First-principles data

## gaseous SnMe3(OCH2CF3), name: trimethyl(2,2,2-trifluoroethoxo)tin
B2GP-PLYP-D3(BJ)//ωB97X-D3(BJ) results
remark: not checked against measurements; the ion is at best metastable
anion vertical detachment energy: 1.77 eV

## gaseous MnH(CO)2, name: dicarbonylhydridomanganese
PBE0-D3(BJ)//ωB97X-D3(BJ) results
remark: not checked against measurements
anion vertical detachment energy: 1.91 eV